Compound & Case & Theory & Remark & Energy change on reactive adsorption of the gas-phase molecule (negative if exothermic) [eV] \\
\hline
SiH$_2$Cl$_2$ on clean Ge(111)-(2×2) with adatoms and rest atoms & coverage 0.60 per nm², reacted: split into SiH2Cl (on Ge) and Cl (on Ge), 1 Si-Cl bond opened & ωB97M-V//r2SCAN+rVV10 & the same calculation in r2SCAN+rVV10 missed its lab check; other products may be lower & -1.57 \\
SiH$_2$Cl$_2$ adsorption on the pristine 2×1 diamond(100) surface with symmetric dimers & coverage 0.99 per nm², reacted: split into SiHCl2 (on C) and H (on C), 1 Si-H bond opened & HSE06-D3//r2SCAN+rVV10 & the same calculation in r2SCAN+rVV10 missed its lab check; other products may be lower & -4.29 \\
XeF$_2$ on aminated m-HfO$_2$(001) with 3.8 nm⁻² of bridging NH$_2$ and 3.8 nm⁻² of bridging OH & coverage 0.95 per nm², reacted: split into Xe (unbound) and 2 × F (on Hf), 2 Xe-F bonds opened & HSE06-D3//r2SCAN+rVV10 & not checked against measurements; the surface is metastable, as it has a lower form; other products may be lower & -3.43 \\